Calculated properties

gas-phase reaction HCl + Si(NH2)(OSiH3)3 → NH3 + SiCl(OSiH3)3, second reactant: a molecular model of an amino group on oxide; surface modeled: silicon oxynitride by ωB97X-D3(BJ) => ΔS$_r$(T = 298 K, P = 1 bar) 0.8 J/(mol K)
metathesis reaction AlF$_3$ + Ga(CH$_3$)$_3$ → Al(CH$_3$)F$_2$ + Ga(CH$_3$)$_2$F in the gas phase by ωB97X-D3(BJ) => ΔS$_r$(T = 298 K, P = 1 bar) 19.9 J/(mol K), ΔZPE of reaction 0.2 kJ/mol
gas-phase abstraction TaH3Cp2 + F → TaH2Cp2 + HF by ωB97X-D3(BJ) => ΔS$_r$(T = 298 K, P = 1 bar) 22.8 J/(mol K), ΔZPE of reaction -1.5 kJ/mol
metathesis reaction Ti(CH$_3$)Cl$_3$ + AlI$_3$ → Ti(CH$_3$)Cl$_2$I + AlClI$_2$ in the gas phase by ωB97X-D3(BJ) => ΔS$_r$(T = 298 K, P = 1 bar) 19.1 J/(mol K), ΔZPE of reaction -0.1 kJ/mol
metathesis reaction Mo(C$_2$H$_5$)Cl$_3$ + Zn(C$_2$H$_5$)$_2$ → Mo(C$_2$H$_5$)$_2$Cl$_2$ + Zn(C$_2$H$_5$)Cl in the gas phase by ωB97X-D3(BJ) => ΔS$_r$(T = 298 K, P = 1 bar) -32.1 J/(mol K), ΔZPE of reaction 3.6 kJ/mol
gas-phase oxidative addition Pt(acac)2 + N2H4 → Pt(acac)2(NH2)2, acac: acetylacetonate by ωB97X-D3(BJ) => ΔS$_r$(T = 298 K, P = 1 bar) -158.9 J/(mol K), ΔZPE of reaction -1.2 kJ/mol
metathesis reaction TaH$_3$Cl$_2$ + SiH$_4$ → TaH$_4$Cl + SiH$_3$Cl in the gas phase by ωB97X-D3(BJ) => ΔS$_r$(T = 298 K, P = 1 bar) 20.1 J/(mol K), ΔZPE of reaction -5.1 kJ/mol
gas-phase abstraction pathway from Al(C$_2$H$_5$)$_3$ + O to Al(C$_2$H$_4$)(C$_2$H$_5$)$_2$ + OH by ωB97X-D3(BJ) => ΔS$_r$(T = 298 K, P = 1 bar) 17.6 J/(mol K), ΔZPE of reaction -9.8 kJ/mol
gas-phase reaction HfCpCl3 + SiH3OH → Hf(OSiH3)Cl3 + CpH, second reactant: a molecular model of a lone silanol, in its smallest model; surface modeled: silica by ωB97X-D3(BJ) => ΔS$_r$(T = 298 K, P = 1 bar) 13.2 J/(mol K)
the gas-phase ligand exchange SiBr4 + BCl3 → SiBr3Cl + BBrCl2 by ωB97X-D3(BJ) => ΔS$_r$(T = 298 K, P = 1 bar) 22.3 J/(mol K), ΔZPE of reaction -0.1 kJ/mol